Calculated properties

clean Co(0001), S atom (in CH3O2S; bonded to 2 O and C, and to Co of the surface) of reacted MeSO3H (split into CH3O2S (on Co) and OH (on Co)), at a coverage of 1.19/nm² by r²SCAN+rVV10 (remark: other products may be lower) → length of the shortest sulfur–oxygen bond 1.50 Å, longest S–O bond 1.56 Å, r(S-C) 1.79 Å, bond length between adsorbate S and surface Co 2.11 Å, z − z(top heavy atom of the adsorbate-free surface) 1.9 Å